Calculated properties

With r2SCAN+U, we obtain for LaNiF5 (C2/c) a La rms displacement from equilibrium along a, ⟨u_a²⟩^(1/2), at 298 K of 0.080 Å, a b-axis RMS displacement of La at 298 K of 0.088 Å, an rms thermal displacement of La atoms parallel to c at 298 K of 0.085 Å, a Ni rms displacement from equilibrium along a, ⟨u_a²⟩^(1/2), at 298 K of 0.083 Å, a b-axis RMS displacement of Ni at 298 K of 0.083 Å and an rms thermal displacement of Ni atoms parallel to c at 298 K of 0.089 Å.
Calculations on ZrCa2O4 (Pbam) with DFT-r2SCAN yield a Ca rms displacement from equilibrium along a, ⟨u_a²⟩^(1/2), at 298 K of 0.069 Å, a b-axis RMS displacement of Ca at 298 K of 0.085 Å, an rms thermal displacement of Ca atoms parallel to c at 298 K of 0.068 Å, a Zr rms displacement from equilibrium along a, ⟨u_a²⟩^(1/2), at 298 K of 0.068 Å, a b-axis RMS displacement of Zr at 298 K of 0.062 Å and an rms thermal displacement of Zr atoms parallel to c at 298 K of 0.057 Å.
Calculations on Fe2(HPO3)3 (P63/m) with r2SCAN+U yield an rms thermal displacement of Fe atoms parallel to c at 298 K of 0.074 Å, an rms displacement of Fe perpendicular to c at 298 K of 0.116 Å, an rms thermal displacement of H atoms parallel to c at 298 K of 0.181 Å, an rms displacement of H perpendicular to c at 298 K of 0.171 Å, an rms thermal displacement of P atoms parallel to c at 298 K of 0.088 Å and an rms displacement of P perpendicular to c at 298 K of 0.102 Å.
With DFT-r2SCAN, we obtain for ScZnSr2O5 (Cmc2_1) a Sc rms displacement from equilibrium along a, ⟨u_a²⟩^(1/2), at 298 K of 0.084 Å, a b-axis RMS displacement of Sc at 298 K of 0.077 Å, an rms thermal displacement of Sc atoms parallel to c at 298 K of 0.075 Å, an O rms displacement from equilibrium along a, ⟨u_a²⟩^(1/2), at 298 K of 0.083 Å, a b-axis RMS displacement of O at 298 K of 0.086 Å and an rms thermal displacement of O atoms parallel to c at 298 K of 0.096 Å.
With DFT-r2SCAN, we obtain for Hf2NiS4 (Cm) a S rms displacement from equilibrium along a, ⟨u_a²⟩^(1/2), at 298 K of 0.076 Å, a b-axis RMS displacement of S at 298 K of 0.077 Å and an rms thermal displacement of S atoms parallel to c at 298 K of 0.077 Å.
Calculations on Ca2MnTaO6 (P21/m) with r2SCAN+U yield a Ca rms displacement from equilibrium along a, ⟨u_a²⟩^(1/2), at 298 K of 0.082 Å, a b-axis RMS displacement of Ca at 298 K of 0.086 Å, an rms thermal displacement of Ca atoms parallel to c at 298 K of 0.080 Å, a Mn rms displacement from equilibrium along a, ⟨u_a²⟩^(1/2), at 298 K of 0.065 Å, a b-axis RMS displacement of Mn at 298 K of 0.060 Å and an rms thermal displacement of Mn atoms parallel to c at 298 K of 0.069 Å.
Calculations on KCu4S3 (P4/mmm) with DFT-r2SCAN yield an rms thermal displacement of K atoms parallel to c at 298 K of 0.143 Å, an rms displacement of K perpendicular to c at 298 K of 0.140 Å, an rms thermal displacement of Cu atoms parallel to c at 298 K of 0.165 Å, an rms displacement of Cu perpendicular to c at 298 K of 0.141 Å, an rms thermal displacement of S atoms parallel to c at 298 K of 0.112 Å and an rms displacement of S perpendicular to c at 298 K of 0.107 Å.
With DFT-r2SCAN, we obtain for post-perovskite ZnNaF3 (Cmcm) a F rms displacement from equilibrium along a, ⟨u_a²⟩^(1/2), at 298 K of 0.101 Å, a b-axis RMS displacement of F at 298 K of 0.105 Å and an rms thermal displacement of F atoms parallel to c at 298 K of 0.107 Å.
Calculations on double perovskite RuHoSr2O6 with DFT-r2SCAN yield a Ru rms displacement from equilibrium along a, ⟨u_a²⟩^(1/2), at 298 K of 0.053 Å, a b-axis RMS displacement of Ru at 298 K of 0.053 Å, an rms thermal displacement of Ru atoms parallel to c at 298 K of 0.053 Å, an O rms displacement from equilibrium along a, ⟨u_a²⟩^(1/2), at 298 K of 0.087 Å, a b-axis RMS displacement of O at 298 K of 0.091 Å and an rms thermal displacement of O atoms parallel to c at 298 K of 0.089 Å.
Calculations on NbMnBa2O6 (C2/c) with r2SCAN+U yield a Nb rms displacement from equilibrium along a, ⟨u_a²⟩^(1/2), at 298 K of 0.056 Å, a b-axis RMS displacement of Nb at 298 K of 0.055 Å, an rms thermal displacement of Nb atoms parallel to c at 298 K of 0.056 Å, an O rms displacement from equilibrium along a, ⟨u_a²⟩^(1/2), at 298 K of 0.081 Å, a b-axis RMS displacement of O at 298 K of 0.082 Å and an rms thermal displacement of O atoms parallel to c at 298 K of 0.080 Å.
With DFT-r2SCAN, we obtain for V3N2 (R-3c) an rms thermal displacement of V atoms parallel to c at 298 K of 0.057 Å, an rms displacement of V perpendicular to c at 298 K of 0.055 Å, an rms thermal displacement of N atoms parallel to c at 298 K of 0.061 Å and an rms displacement of N perpendicular to c at 298 K of 0.060 Å.
Calculations on orthorhombic TiTb2O5 with DFT-r2SCAN yield a Tb rms displacement from equilibrium along a, ⟨u_a²⟩^(1/2), at 298 K of 0.066 Å, a b-axis RMS displacement of Tb at 298 K of 0.060 Å, an rms thermal displacement of Tb atoms parallel to c at 298 K of 0.064 Å, a Ti rms displacement from equilibrium along a, ⟨u_a²⟩^(1/2), at 298 K of 0.058 Å, a b-axis RMS displacement of Ti at 298 K of 0.061 Å and an rms thermal displacement of Ti atoms parallel to c at 298 K of 0.059 Å.
Calculations on Ca2MgBiSb (Cmc21) with r2SCAN+rVV10 yield a Ca rms displacement from equilibrium along a, ⟨u_a²⟩^(1/2), at 298 K of 0.111 Å, a b-axis RMS displacement of Ca at 298 K of 0.119 Å, an rms thermal displacement of Ca atoms parallel to c at 298 K of 0.150 Å, a Mg rms displacement from equilibrium along a, ⟨u_a²⟩^(1/2), at 298 K of 0.105 Å, a b-axis RMS displacement of Mg at 298 K of 0.117 Å and an rms thermal displacement of Mg atoms parallel to c at 298 K of 0.127 Å.
Calculations on BaSr5O6 (C2/m) with DFT-r2SCAN yield a Ba rms displacement from equilibrium along a, ⟨u_a²⟩^(1/2), at 298 K of 0.083 Å, a b-axis RMS displacement of Ba at 298 K of 0.083 Å, an rms thermal displacement of Ba atoms parallel to c at 298 K of 0.084 Å, a Sr rms displacement from equilibrium along a, ⟨u_a²⟩^(1/2), at 298 K of 0.081 Å, a b-axis RMS displacement of Sr at 298 K of 0.081 Å and an rms thermal displacement of Sr atoms parallel to c at 298 K of 0.080 Å.
Calculations on pseudowollastonite-type BaGeO3 (C2/c) with DFT-r2SCAN yield a Ba rms displacement from equilibrium along a, ⟨u_a²⟩^(1/2), at 298 K of 0.093 Å, a b-axis RMS displacement of Ba at 298 K of 0.094 Å, an rms thermal displacement of Ba atoms parallel to c at 298 K of 0.089 Å, a Ge rms displacement from equilibrium along a, ⟨u_a²⟩^(1/2), at 298 K of 0.085 Å, a b-axis RMS displacement of Ge at 298 K of 0.086 Å and an rms thermal displacement of Ge atoms parallel to c at 298 K of 0.077 Å.
Calculations on CsErSiS4 (P212121) with r2SCAN+rVV10 yield a Si rms displacement from equilibrium along a, ⟨u_a²⟩^(1/2), at 298 K of 0.098 Å, a b-axis RMS displacement of Si at 298 K of 0.095 Å, an rms thermal displacement of Si atoms parallel to c at 298 K of 0.105 Å, a S rms displacement from equilibrium along a, ⟨u_a²⟩^(1/2), at 298 K of 0.110 Å, a b-axis RMS displacement of S at 298 K of 0.109 Å and an rms thermal displacement of S atoms parallel to c at 298 K of 0.112 Å.
With DFT-r2SCAN, we obtain for GaAu (Pnma) an Au rms displacement from equilibrium along a, ⟨u_a²⟩^(1/2), at 298 K of 0.110 Å, a b-axis RMS displacement of Au at 298 K of 0.111 Å, an rms thermal displacement of Au atoms parallel to c at 298 K of 0.095 Å, a Ga rms displacement from equilibrium along a, ⟨u_a²⟩^(1/2), at 298 K of 0.106 Å, a b-axis RMS displacement of Ga at 298 K of 0.109 Å and an rms thermal displacement of Ga atoms parallel to c at 298 K of 0.103 Å.
Calculations on MoSc2Ba3O9 (P-3m1) with DFT-r2SCAN yield an rms thermal displacement of Ba atoms parallel to c at 298 K of 0.079 Å, an rms displacement of Ba perpendicular to c at 298 K of 0.079 Å, an rms thermal displacement of Sc atoms parallel to c at 298 K of 0.061 Å, an rms displacement of Sc perpendicular to c at 298 K of 0.062 Å, an rms thermal displacement of Mo atoms parallel to c at 298 K of 0.053 Å and an rms displacement of Mo perpendicular to c at 298 K of 0.054 Å.
Calculations on norsethite BaMgC2O6 (R-3c) with DFT-r2SCAN yield an rms thermal displacement of O atoms parallel to c at 298 K of 0.149 Å and an rms displacement of O perpendicular to c at 298 K of 0.133 Å.
With DFT-r2SCAN, we obtain for RbScHBP2O9 (P-1) a Rb rms displacement from equilibrium along a, ⟨u_a²⟩^(1/2), at 298 K of 0.102 Å, a b-axis RMS displacement of Rb at 298 K of 0.126 Å, an rms thermal displacement of Rb atoms parallel to c at 298 K of 0.125 Å, a Sc rms displacement from equilibrium along a, ⟨u_a²⟩^(1/2), at 298 K of 0.072 Å, a b-axis RMS displacement of Sc at 298 K of 0.078 Å and an rms thermal displacement of Sc atoms parallel to c at 298 K of 0.078 Å.
With DFT-r2SCAN, we obtain for InLiF4 (Pbcn) a F rms displacement from equilibrium along a, ⟨u_a²⟩^(1/2), at 298 K of 0.112 Å, a b-axis RMS displacement of F at 298 K of 0.106 Å and an rms thermal displacement of F atoms parallel to c at 298 K of 0.105 Å.
With r2SCAN+U, we obtain for monoclinic CrBiO3 an O rms displacement from equilibrium along a, ⟨u_a²⟩^(1/2), at 298 K of 0.084 Å, a b-axis RMS displacement of O at 298 K of 0.084 Å and an rms thermal displacement of O atoms parallel to c at 298 K of 0.086 Å.
With DFT-r2SCAN, we obtain for ZrCuKS3 (Cmcm) a Zr rms displacement from equilibrium along a, ⟨u_a²⟩^(1/2), at 298 K of 0.078 Å, a b-axis RMS displacement of Zr at 298 K of 0.106 Å, an rms thermal displacement of Zr atoms parallel to c at 298 K of 0.092 Å, a S rms displacement from equilibrium along a, ⟨u_a²⟩^(1/2), at 298 K of 0.086 Å, a b-axis RMS displacement of S at 298 K of 0.097 Å and an rms thermal displacement of S atoms parallel to c at 298 K of 0.090 Å.
Calculations on W2CuLi2O8 (P-1) with DFT-r2SCAN yield a W rms displacement from equilibrium along a, ⟨u_a²⟩^(1/2), at 298 K of 0.066 Å, a b-axis RMS displacement of W at 298 K of 0.064 Å, an rms thermal displacement of W atoms parallel to c at 298 K of 0.069 Å, an O rms displacement from equilibrium along a, ⟨u_a²⟩^(1/2), at 298 K of 0.085 Å, a b-axis RMS displacement of O at 298 K of 0.083 Å and an rms thermal displacement of O atoms parallel to c at 298 K of 0.089 Å.
Calculations on WCrBa2O6 (I4/mmm) with r2SCAN+U yield an rms thermal displacement of Ba atoms parallel to c at 298 K of 0.090 Å, an rms displacement of Ba perpendicular to c at 298 K of 0.078 Å, an rms thermal displacement of Cr atoms parallel to c at 298 K of 0.093 Å, an rms displacement of Cr perpendicular to c at 298 K of 0.059 Å, an rms thermal displacement of W atoms parallel to c at 298 K of 0.062 Å and an rms displacement of W perpendicular to c at 298 K of 0.055 Å.
With r2SCAN+rVV10, we obtain for ordered Mg0.25Cd0.25Zn0.5Te (I-42m) an rms thermal displacement of Te atoms parallel to c at 298 K of 0.115 Å and an rms displacement of Te perpendicular to c at 298 K of 0.117 Å.
Calculations on SrBa5S6 (C2/m) with r2SCAN+rVV10 yield a S rms displacement from equilibrium along a, ⟨u_a²⟩^(1/2), at 298 K of 0.104 Å, a b-axis RMS displacement of S at 298 K of 0.104 Å and an rms thermal displacement of S atoms parallel to c at 298 K of 0.105 Å.
Calculations on MnCs3H5 (I4/mcm) with DFT-r2SCAN yield an rms thermal displacement of Cs atoms parallel to c at 298 K of 0.182 Å, an rms displacement of Cs perpendicular to c at 298 K of 0.183 Å, an rms thermal displacement of Mn atoms parallel to c at 298 K of 0.143 Å, an rms displacement of Mn perpendicular to c at 298 K of 0.164 Å, an rms thermal displacement of H atoms parallel to c at 298 K of 0.244 Å and an rms displacement of H perpendicular to c at 298 K of 0.249 Å.
With DFT-r2SCAN, we obtain for ZnTeO4 (P2/c) an O rms displacement from equilibrium along a, ⟨u_a²⟩^(1/2), at 298 K of 0.080 Å, a b-axis RMS displacement of O at 298 K of 0.077 Å and an rms thermal displacement of O atoms parallel to c at 298 K of 0.075 Å.
Calculations on IrFeMgO6 (P-31c) with r2SCAN+U yield an rms thermal displacement of Mg atoms parallel to c at 298 K of 0.088 Å, an rms displacement of Mg perpendicular to c at 298 K of 0.066 Å, an rms thermal displacement of Fe atoms parallel to c at 298 K of 0.072 Å, an rms displacement of Fe perpendicular to c at 298 K of 0.073 Å, an rms thermal displacement of Ir atoms parallel to c at 298 K of 0.056 Å and an rms displacement of Ir perpendicular to c at 298 K of 0.051 Å.
With DFT-r2SCAN, we obtain for Cr3Ba2As2O2 (I4/mmm) an rms thermal displacement of Ba atoms parallel to c at 298 K of 0.085 Å, an rms displacement of Ba perpendicular to c at 298 K of 0.081 Å, an rms thermal displacement of Cr atoms parallel to c at 298 K of 0.096 Å, an rms displacement of Cr perpendicular to c at 298 K of 0.086 Å, an rms thermal displacement of As atoms parallel to c at 298 K of 0.099 Å and an rms displacement of As perpendicular to c at 298 K of 0.088 Å.
Calculations on Rb2Cd(CO3)2 (R-3m) with DFT-r2SCAN yield an rms thermal displacement of Rb atoms parallel to c at 298 K of 0.169 Å, an rms displacement of Rb perpendicular to c at 298 K of 0.116 Å, an rms thermal displacement of Cd atoms parallel to c at 298 K of 0.135 Å, an rms displacement of Cd perpendicular to c at 298 K of 0.099 Å, an rms thermal displacement of C atoms parallel to c at 298 K of 0.126 Å and an rms displacement of C perpendicular to c at 298 K of 0.105 Å.